Simulation summary

According to r2SCAN+U, triclinic CaVO$_{3}$ (P$\bar{1}$) has an average electron effective mass of 0.74 mₑ.